{"compound": "Al7BN8", "space_group": "Cm", "system": "Mo on Al's site, an ordered alloy, on the 4b site with 4 N neighbours at a mean 1.90 Å", "method": "r2SCAN with HSE06 band edges", "remark": "less sure for a partly filled d or f shell; the host's gap may be too narrow", "transition level above valence band (+2/+1) [eV]": 2.27, "transition level below conduction band (+2/+1) [eV]": 2.81, "transition level above valence band (+1/0) [eV]": 3.43, "transition level below conduction band (+1/0) [eV]": 1.65, "transition level above valence band (0/-1) [eV]": 3.94, "transition level below conduction band (0/-1) [eV]": 1.15}
{"compound": "a free-standing (011) film of 8 cation layers cut from polar orthorhombic (Pca21) HfO2", "system": "polar axis c, at -3% biaxial strain, with 1 × (OH⁻ added on the positive face and H⁺ added on the negative face) per 35 Å² cell", "method": "r2SCAN+rVV10", "remark": "not checked against measurements; it may have no barrier to the lower form; only metastable", "surface stress along the cell's 5.07 Å edge (positive if tensile) [N/m]": 0.04, "surface stress perpendicular to the cell's 5.07 Å edge (positive if tensile) [N/m]": 4.83, "magnitude of the shear surface stress along the cell's 5.07 Å edge [N/m]": 0.09}
{"compound": "SbCl3 adsorbed on bare Cu(111)", "system": "coverage 1.14 per nm², intact", "method": "vdW-DF2", "remark": "the same calculation in r2SCAN+rVV10 missed its lab check; at best metastable, as a reacted form is lower in r2SCAN+rVV10", "adsorption energy (negative if bound) [eV]": -0.49}
{"compound": "amorphous InGaZnO4 with a low mass density of 5.24 g cm⁻³", "system": "O atom (bonded to 2 Ga and 1 Zn; 2.65 Å from the defect) at interstitial H (charge -1; as a hydroxyl; nearest metals Zn at 2.5 Å, Ga at 2.5 Å, In at 2.6 Å, In at 2.7 Å and Zn at 3.0 Å)", "method": "HSE06 on r2SCAN geometries", "remark": "such values missed their lab check; a learned potential made the glass; metals trap two of the electrons, and in HSE06 such forms are almost never as stable as charge +1; includes a lasting rearrangement of the glass", "quadrupole coupling C_Q of ¹⁷O [MHz]": 5.80}
{"compound": "gas-phase dissociative ionization e⁻ + SnH3(SiMe3) → SnH3⁺ + SiMe3 + 2 e⁻", "method": "PBE0-D3(BJ)//ωB97X-D3(BJ)", "remark": "not checked against measurements", "thermochemical threshold energy at 0 K [eV]": 10.51}
{"compound": "the reaction CH3I* → CH3* + I* on Si-terminated NbSi2(10-12)", "method": "harmonic transition-state theory on RPBE//rev-vdW-DF2", "log10 of the forward rate constant in s⁻¹ (200 °C)": 3.7, "log10 of the forward rate constant in s⁻¹ (300 °C)": 5.3, "log10 of the forward rate constant in s⁻¹ (400 °C)": 6.4, "log10 of the backward rate constant in s⁻¹ (300 °C, per site at unit coverages)": -7.3, "log10 of the reaction probability per collision from the gas (300 °C)": -9.8}
{"compound": "the reaction Ru(cymene)* → Ru(cyclo[C(CH(CH2)(CH3))CHCHC(CH3)CHCH])* + H* on Ru(10-15)", "system": "cymene: p-cymene", "method": "rev-vdW-DF2", "remark": "this method puts whole depositions too far uphill", "reaction energy (each species adsorbed separately) [eV]": -0.36}
{"compound": "the gas-phase dissociative ionization e⁻ + Ge(OMe) → Ge⁺ + OCH3 + 2 e⁻", "method": "B2GP-PLYP-D3(BJ)//ωB97X-D3(BJ)", "remark": "not checked against measurements", "thermochemical threshold energy at 0 K [eV]": 11.46}